First-principles data

crystal  space group  method  net spin moment [Bohr magnetons per atom]
TmIn3  Pm-3m  r2SCAN meta-GGA  0.36